ZnCoRhO4 (Imma, #74), temperature: 300 by Boltzmann equation in PET-MAD, on a structure that the potential relaxed and DFT didn't => κ_C/(κ_P + κ_C) at 300 K (phonon BTE, ML potential) 1 %, relative contribution of four-phonon processes to the scattering of heat-carrying modes at 300 K, from the Boltzmann transport equation with a machine-learned potential 6 %, phonon mean free path at which the normalized cumulative κ_L reaches 0.5 (BTE with an MLFF, T = 300 K) 166.8 nm
NaPbF3 (P63, #173) by DFT (r2SCAN) => low-frequency dielectric constant 12
Tl2Bi (P-62m, #189) by isotropic Eliashberg theory in r2SCAN => superconducting critical temperature T_c from the isotropic Eliashberg equations 2.8 K
YRu2Ga2B (P4/mmm, #123) by DFT (r2SCAN) => calculated density 7.84 g cm⁻³, E_hull (compound itself excluded from the hull) -64 meV/atom, cohesive energy E_c 5.43 eV atom⁻¹, density of states at the Fermi level 0.28 per eV per atom
Tl3YF6 (Fm-3m, #225) by hybrid DFT (HSE06) => calculated direct band gap 4.24 eV, calculated density 6.08 g cm⁻³, E_hull (compound itself excluded from the hull) 74 meV/atom
Ta2O5 (I-4) by DFT (r2SCAN) => formation enthalpy -3.1 eV atom⁻¹; vs experiment: Ta2O5 (phase not stated): formation enthalpy -488.8 kcal/mol (298 K, combustion calorimetry)
sodium thallide (NaTl) (Fd-3m, #227) by DFT (r2SCAN) => frequency of the highest optical mode at q = 0 neglecting LO–TO splitting 156 cm-1, min. optical phonon freq. 70 cm-1, frequency of Na vibrating in phase with its periodic images 132 cm-1
SrMg2Se3 (Cmc21, #36) by DFT (r2SCAN) => electronic part of the relative permittivity (ε_el) 4.11, frequency of the lowest-lying optic mode at the zone centre 49 cm-1, maximum phonon frequency ω_max at Γ (with NAC) 337 cm-1, average frequency of the IR-active modes 119 cm-1